Computed values

Crystal & Symmetry & Method & Electrons per atom (filled shells, O 2p) & Band centre from the Fermi level (filled shells, O 2p) [eV] \\
\hline
Ca2LaIrO6 & P21/c & DFT-r2SCAN & 5.0 & -3.45 \\